Computed values

We ran DFT (PBEsol) on trigonal CsRbSF6 (space group No. 156) (remark: doubtful) and found that its hole effective mass (harmonic mean over directions) is 3.780 m_e.

When Ti4Ni4In2SbP (space group I-4) is calculated with DFT (r2SCAN), the hole effective mass (harmonic mean over directions) is 0.927 m_e.

When rhombohedral Cd2InAl3O8 (space group No. 166) is calculated with DFT (r2SCAN), the hole effective mass (harmonic mean over directions) is 1.763 m_e.

We ran DFT (LDA) on rhombohedral Rb3Al2GaBi3H3 (space group No. 146) and found that its hole effective mass (harmonic mean over directions) is 0.086 m_e and its ΔH_mix relative to RbGaBiH (P3m1) and RbAlBiH (P3m1) is 1.803 meV per atom.

When Pb2HfZrO6 (space group P1) is calculated with MS0, the hole effective mass (harmonic mean over directions) is 0.730 m_e.

We ran rMGGAC on orthorhombic Ba3SiO (space group No. 74) and found that its hole effective mass (harmonic mean over directions) is 0.285 m_e.

We ran LDA (VWN) on rhombohedral ZnHfO3 (space group No. 148) (remark: doubtful) and found that its hole effective mass (harmonic mean over directions) is 1.569 m_e.

When tetragonal MgBeSn2As4 (space group No. 82) is calculated with DFT (PBEsol), the hole effective mass (harmonic mean over directions) is 0.122 m_e, the Voigt–Reuss–Hill shear modulus is 29.34 GPa, the Young's modulus (Voigt–Reuss–Hill average) is 75.39 GPa, the elastic tensor component C11 is 81.35 GPa and the elastic tensor component C12 is 46.26 GPa.

We ran r2SCAN+D3(BJ) on monoclinic PdSiS4 (space group No. 12) and found that its hole effective mass (harmonic mean over directions) is 0.905 m_e.

When Mg2MnHgTe4 (space group P3m1) is calculated with DFT (PBEsol) (remark: not the ground state; doubtful: the gap is so narrow that the bands may be inverted), the hole effective mass (harmonic mean over directions) is 0.248 m_e.

When rhombohedral MgCN2 (space group No. 166) (under an applied pressure of 8 GPa) is calculated with DFT (PBEsol), the hole effective mass (harmonic mean over directions) is 1.102 m_e.

We ran DFT (r2SCAN) on tetragonal Na2HgSnSe4 (space group No. 82) and found that its hole effective mass (harmonic mean over directions) is 0.554 m_e, its Voigt–Reuss–Hill shear modulus is 6.74 GPa, its Young's modulus (Voigt–Reuss–Hill average) is 18.61 GPa, its elastic tensor component C11 is 42.54 GPa, its elastic tensor component C12 is 24.25 GPa and its elastic tensor component C13 is 24.97 GPa.

When monoclinic MgCd3S3Se (space group No. 8) is calculated with DFT (LDA), the hole effective mass (harmonic mean over directions) is 0.302 m_e.

We ran r2SCAN+D3(BJ) on rhombohedral MgZnSe2 (space group No. 166) (remark: doubtful) and found that its hole effective mass (harmonic mean over directions) is 0.567 m_e.

We ran r2SCAN-L on rhombohedral BaAsH (space group No. 160) and found that its hole effective mass (harmonic mean over directions) is 0.341 m_e.

We ran DFT (r2SCAN) on cubic PbZn3S4 (space group No. 215) and found that its hole effective mass (harmonic mean over directions) is 0.869 m_e.

We ran DFT (LDA) on monoclinic Mg2CdHgTe4 (space group No. 6) and found that its hole effective mass (harmonic mean over directions) is 0.290 m_e.

We ran DFT (r2SCAN) on tetragonal CaZnGeS4 (space group No. 82) and found that its hole effective mass (harmonic mean over directions) is 1.026 m_e.

We ran SCAN+rVV10 on tetragonal LaSi2NbO8 (space group No. 82) and found that its hole effective mass (harmonic mean over directions) is 1.213 m_e.

When tetragonal Al2GeS (space group No. 122) is calculated with SG4, the hole effective mass (harmonic mean over directions) is 0.527 m_e, the Voigt–Reuss–Hill shear modulus is 31.42 GPa, the Young's modulus (Voigt–Reuss–Hill average) is 81.67 GPa, the elastic tensor component C11 is 91.65 GPa and the elastic tensor component C12 is 58.31 GPa.

When rhombohedral GaBP2 (space group No. 160) is calculated with DFT (PBEsol), the hole effective mass (harmonic mean over directions) is 0.260 m_e, the Voigt–Reuss–Hill shear modulus is 80.82 GPa, the Young's modulus (Voigt–Reuss–Hill average) is 195.2 GPa, the elastic tensor component C11 is 212.7 GPa and the elastic tensor component C12 is 51.56 GPa.

When rhombohedral RhSc3S6 (space group No. 148) is calculated with DFT (PBEsol), the hole effective mass (harmonic mean over directions) is 0.374 m_e, the Voigt–Reuss–Hill shear modulus is 46.55 GPa, the Young's modulus (Voigt–Reuss–Hill average) is 115.4 GPa, the elastic tensor component C11 is 125.1 GPa, the elastic tensor component C12 is 36.99 GPa and the elastic tensor component C13 is 54.58 GPa.

When Cs2AuI (space group Fm-3m) is calculated with rSCAN, the hole effective mass (harmonic mean over directions) is 1.159 m_e.

We ran AM05 on Rb3KH4 (space group Cmmm) (remark: doubtful) and found that its hole effective mass (harmonic mean over directions) is 0.958 m_e.